First-principles data

## C15H6CuN7S in Pmn2_1, #31
r²SCAN+rVV10 results
hole mass (along b): 0.68 m_e
hole mass (along c): 27 m_e

## Ag2HgGeSe3S in Cm, #8
r²SCAN + spin-orbit coupling results
r2SCAN gap with the coupling: 0.31 eV

## LaSnSb2 in C2221
r²SCAN+rVV10 results
states at the Fermi level per eV per atom of its element (La 5d): 0.43
states at the Fermi level per eV per atom of its element (La 4f): 0.12
states at the Fermi level per eV per atom of its element (Sn 5s): 0.21
states at the Fermi level per eV per atom of its element (Sn 5p): 0.49
states at the Fermi level per eV per atom of its element (Sb 5s): 0.027
states at the Fermi level per eV per atom of its element (Sb 5p): 0.37

## yttrium oxybromide in P4/nmm, #129
HSE06 results
computed least direct gap: 5.64 eV
computed band gap with spin-orbit coupling: 5.52 eV
computed least direct gap with spin-orbit coupling: 5.52 eV

## Mn2Si in P-62m, #189
r2SCAN results
absorption of a small sphere in water (400 to 700 nm): 15 μm²/μm³
absorption of a small sphere in water (700 to 1350 nm): 4.6 μm²/μm³

## FePaTcO6 in P-31c, #163
r²SCAN+U results
electron effective mass: 2.30 m_e

## La4Bi2SeS in Imma, #74
r²SCAN+rVV10 results
states at the Fermi level: 0.36 per eV per atom

## Cs2KCdF5 in Immm, #71
r2SCAN results
field gradient Vzz (Cs): -13.2 ×10²¹ V/m²
field gradient's asymmetry (Cs): 0.01
quadrupole coupling size (Cs): 1.09 MHz
highest NQR line (Cs): 0.234 MHz
field gradient Vzz (K): 1.59 ×10²¹ V/m²
field gradient's asymmetry (K): 0.76

## HfTiIr2Sb2 in Pm, #6
r2SCAN results
formation energy: -0.98 eV/atom

## KAgAuBr6 in P1
r²SCAN+rVV10 results
electron mass (at 20° from the normal to the ac plane): 3.7 m_e
electron mass (at 12° from [10−1]): 6.2 m_e
electron mass (at 14° from [1−11]): 27 m_e

## Mg2P2Se6 in C2/m
r²SCAN+rVV10 results
bulk modulus: 28 GPa

## Ta5GaAlSn in Fmmm, #69
r2SCAN results
quadrupole coupling size (Al): 1.83 MHz
highest NQR line (Al): 0.499 MHz
field gradient Vzz (Sn): 9.80 ×10²¹ V/m²
field gradient's asymmetry (Sn): 0.44

## Y3RhGa3Si2 in P-62m
r2SCAN results
mean Bader charge (Y): 1.60 e
mean Bader charge (Rh): -1.32 e
mean Bader charge (Ga): -0.13 e
mean Bader charge (Si): -1.54 e

## C15H20Cl2NRh in P2_1/m, #11
r²SCAN+rVV10 results
volume: 9.4 Å³/atom

## NaCuBr4 in P2_1/c, #14
HSE06 results
computed least direct gap: 0.99 eV
computed band gap with spin-orbit coupling: 0.93 eV

## Ca3CdN in Pm-3m, #221
r2SCAN results
field gradient Vzz (Ca): -8.60 ×10²¹ V/m²
field gradient's asymmetry (Ca): 0.00
quadrupole coupling size (Ca): 8.49 MHz
highest NQR line (Ca): 1.82 MHz
field gradient Vzz (Cd): 0.00 ×10²¹ V/m²
field gradient Vzz (N): 0.00 ×10²¹ V/m²